First-principles data

NiCu₄Ag₄ [I4/mmm]; DFT (PBEsol); DOS near EF (about ±0.2 eV): 0.341 states/eV per atom; Hill-averaged shear modulus GH: 44.73 GPa; Young's modulus E in the Hill approximation: 121.8 GPa; second-order elastic constant C11: 208.0 GPa; second-order elastic constant C12: 96.71 GPa; second-order elastic constant C13: 135.1 GPa
TaCo4Au [F-43m], spins ferromagnetic; WC; DOS near EF (about ±0.2 eV): 1.455 states/eV per atom; spin polarisation near the Fermi level: -59.44 %; largest single-site spin moment (m_max): 0.800 μB
Fe₄Co₄PtNi [Amm2], at 5 GPa; v2-sregTM; DOS near EF (about ±0.2 eV): 0.822 states/eV per atom; spin polarisation near the Fermi level: -51.58 %; largest single-site spin moment (m_max): 2.715 μB
ZrTiSn₂Se₂ [P4mm]; PBEsol+SOC; DOS near EF (about ±0.2 eV): 0.422 states/eV per atom
Cu6NAsBi2 [Fm-3m]; DFT (PBEsol); DOS near EF (about ±0.2 eV): 0.786 states/eV per atom
Os₂Fe₄GaSn [Amm2], -1.2% biaxial strain in the (010) plane; DFT (LDA); DOS near EF (about ±0.2 eV): 1.163 states/eV per atom; spin polarisation near the Fermi level: -27.11 %; largest single-site spin moment (m_max): 1.967 μB
Ge₃Pb₃C₄ [R3m]; DFT (PBEsol); DOS near EF (about ±0.2 eV): 0.315 states/eV per atom
Hf₄PbC₂Se [P6̄m2]; DFT (LDA); DOS near EF (about ±0.2 eV): 0.298 states/eV per atom
CoIrGe₂ [P2₁], -0.8% uniaxial strain along [001]; DFT (r2SCAN); DOS near EF (about ±0.2 eV): 0.343 states/eV per atom; strain energy: 0.222 meV per atom; σ_uniaxial (tensile > 0): -0.628 GPa
zirconium monogermanide [P6₃/mmc]; hybrid DFT (HSE06); DOS near EF (about ±0.2 eV): 0.261 states/eV per atom; Fermi-surface average of vF: 6.064 10⁵ m/s
RhNiAl₂ [Fm3̄m]; SCAN+rVV10; DOS near EF (about ±0.2 eV): 0.580 states/eV per atom; Fermi-surface average of vF: 5.046 10⁵ m/s
TiHfN₂ [R3̄m]; DFT (r2SCAN); DOS near EF (about ±0.2 eV): 0.390 states/eV per atom; Fermi-surface average of vF: 6.454 10⁵ m/s